## ZrMoGe (Pnma)
r2SCAN meta-GGA results
G: 97 GPa
Young's modulus E: 245 GPa

## yttrium indium selenide YInSe3 (Pnma)
r2SCAN+rVV10 results
G: 33 GPa
Young's modulus E: 84 GPa

## gadolinium zirconium nickel arsenide GdZrNi2As2 (P6_3/mmc)
r2SCAN meta-GGA results
G: 74 GPa
Young's modulus E: 188 GPa

## Sb2TeS2 (R3m)
r2SCAN+rVV10 results
G: 21 GPa
Young's modulus E: 52 GPa

## titanium tantalum carbide Ti5TaC3 (P-3m1)
r2SCAN meta-GGA results
G: 67 GPa
Young's modulus E: 175 GPa

## scandium iridium oxide Sc2Ir2O7 (Fd-3m)
r2SCAN meta-GGA results
G: 99 GPa
Young's modulus E: 259 GPa

## rubidium strontium chloride Rb4SrCl6 (R-3c)
r2SCAN+rVV10 results
G: 9 GPa
Young's modulus E: 24 GPa

## CoIn7As8S32 (I-4)
r2SCAN+rVV10 results
G: 12 GPa
Young's modulus E: 32 GPa